First-principles data

crystal; symmetry; case; theory; result
Ba2Au2SnAs; P-6m2; (11-20) surface, 9.2 Å film; TM; near-Fermi-level density of states (DOS, window half-width ≈ 0.2 eV) 0.617 states/eV per atom
Co1 Cu1 Pt2; -; (110) slab, around 8 angstroms thick, outermost cobalt swapped out for aluminum; vdW-DF2; "near-Fermi-level density of states (DOS, window half-width ≈ 0.2 eV) 0.848 states/eV per atom; spin polarization near the Fermi level -37.98 %; max. atomic spin moment ms 1.788 μB"